First-principles data

[r2SCAN on r2SCAN+rVV10 geometries] substitutional B on the Al site at the 180° domain wall lying in the (10-10) plane of wurtzite AlN, zigzag inversion domain boundary IDB*, -2% biaxial strain in the basal plane, charge state 0, one defect per 92 Å² of wall area, wall kept planar as it moves (remark: not checked against measurements): activation energy of the single wall step that crosses the defect, taken in the easier direction = 3.414 eV, energy barrier for the DW to step through the point defect, hard direction of motion = 3.536 eV, maximum cumulative energy rise as the domain wall passes the defect, easier direction = 4.036 eV, overall barrier to wall passage through the defect, higher-barrier direction = 4.036 eV, domain-wall motion barrier without the defect, for the same wall area = 3.798 eV
[scalar-relativistic r2SCAN] chlorine–cobalt neutral-atom pair in isolation, lowest state identified, spin-unrestricted SCF: expectation value of S² at a separation of 1.8 Å = 2.01
[ωB97M-V//r2SCAN+rVV10] chlorinated monoclinic HfO2(-111) (2.3 terminal + 6.9 bridging Cl nm⁻²), etch step *HfCl2 + *O + HF(g) + HF(g) → *HfCl2-F + *O-H + HF(g) (HF splitting its H-F bond over HfCl2 and O, with a second HF as the proton's relay), at a site where one Hf atom starts bonded to O at 1.98, O at 2.03, O at 2.06, O at 2.17, O at 2.31, Cl at 2.42, Cl at 2.73 Å, 1.31 nm² cell (remark: not checked against measurements; a better way to the gas may need less; includes the strain of a crowded layer): energy change on desorption of the gaseous product = 0.58 eV
[RPBE//r2SCAN+rVV10] (111) surface of silicon with one H atop every top-layer Si atom, etch step Cl(g) → Cl (on the site's own Si), with none of the surface's bonds parted (the first reaction of Cl• near the Si-Si back bond of (*Si)3SiCl), 1.15 nm² supercell (remark: r2SCAN+rVV10 missed its lab check on barriers; a barrierless path may exist; a structure isn't fully relaxed; another bond may react more easily; its electronic state is in doubt; semilocal DFT tends to lower or remove radicals' barriers; the etchant has already bound at the start; the saddle may be that of another motion): barrier height measured from the initial state of the reaction path = 0.27 eV
[rev-vdW-DF2//PBE0-D3(BJ)] gas-phase reaction cod → cyclo[CH2CH2CHCHCH2CHCHCH] + H, cod: 1,5-cyclooctadiene (remark: not checked against measurements): molar enthalpy of reaction at 298 K = 344.1 kJ mol⁻¹
[r2SCAN+rVV10//rev-vdW-DF2] dissociation of adsorbed Ru(cyclo[C(CH2CH2)CHCHCHCHCH])(CH2CHCHCH2) into Ru(CH2CHCHCH2)* and cyclo[C(CH2CH2)CHCHCHCHCH]* on Ru(10-15) (remark: this method puts whole depositions too far uphill; a bond is so stretched that an adsorbate may be little more than its pieces): reaction energy at infinite separation of the adsorbed species = -0.60 eV
[RPBE//r2SCAN+rVV10] hydroxylated α-Al2O3(0001) with 15.3 bridging OH/nm², reaction OH* + aniline → NHPh* + H2O (surface group's replacement), 1.37 nm² supercell (remark: not checked against measurements): adsorption energy of the reactant before it reacts (negative values mean binding) = 0.18 eV, energy change from the separated reactants to the separated products, at the energetically preferred site found = 1.44 eV
[ωB97X-D3(BJ)] gaseous InH2Br⁻, doublet, anion of: bromodihydridoindium: In Hirshfeld charge = -0.08 e, Hirshfeld (stockholder) charge of each H atom = -0.22 e, Br Hirshfeld charge = -0.49 e, net Hirshfeld spin population at the In site = 0.77, unpaired spin population on each hydrogen from Hirshfeld analysis = 0.08, net Hirshfeld spin population at the Br site = 0.07